Ca₇BeMn₈Te₈O₄₈ in #1 was studied in r²SCAN+U (remark: the magnetic order is undecided), where its maximum local moment m_max equals 3.40 μ_B, its magnetic polarization J equals 0.16 T and its energy of the lowest non-ferromagnetic order relative to the ferromagnetic state equals 0.0 meV per magnetic atom.

Co₃Si₄O₁₀Cl₂ in #12 was studied in r²SCAN+U+rVV10 (remark: the magnetic order is undecided), where its maximum local moment m_max equals 2.59 μ_B, its magnetic polarization J equals 0.46 T and its energy of the lowest non-ferromagnetic order relative to the ferromagnetic state equals 0.0 meV per magnetic atom.

RuW₁₈S₃₅ in #156 was studied in vdW-DF3-opt2 (remark: the magnetic order is undecided), where its maximum local moment m_max equals 1.51 μ_B and its magnetic polarization J equals 0.02 T.

Cu3Pt3Ru4Ir2O24 in Cmmm was studied in r²SCAN (remark: the magnetic order is undecided), where its maximum local moment m_max equals 0.94 μ_B, its magnetic polarization J equals 0.15 T and its magnitude of the spin polarization at the Fermi level equals 7 %.

RbBa₃Zr₄O₁₂ in #229 was studied in r²SCAN (remark: the magnetic order is undecided), where its maximum local moment m_max equals 0.09 μ_B, its magnetic polarization J equals 0.04 T, its magnitude of the spin polarization at the Fermi level equals 79 % and its energy of the lowest non-ferromagnetic order relative to the ferromagnetic state equals 2 meV per magnetic atom.

Lu₁₅Co₁₉Ni₁₄ in #160 was studied in r²SCAN, where its maximum local moment m_max equals 1.77 μ_B, its magnetic polarization J equals 0.41 T, its magnitude of the spin polarization at the Fermi level equals 47 % and its energy of the lowest non-ferromagnetic order relative to the ferromagnetic state equals 18 meV per magnetic atom.

CrNbO in #129 was studied in r²SCAN, where its maximum local moment m_max equals 1.91 μ_B, its magnetic polarization J equals 0.00 T, its magnitude of the spin polarization at the Fermi level equals 0.00 % and its energy of the lowest non-ferromagnetic order relative to the ferromagnetic state equals -90 meV per magnetic atom.

Within r²SCAN, CoPt₃Cu₂ in #123 is found to have a maximum local moment m_max of 2.26 μ_B, a magnetic polarization J of 0.41 T, a magnitude of the spin polarization at the Fermi level of 40 % and an energy of the lowest non-ferromagnetic order relative to the ferromagnetic state of 4 meV per magnetic atom.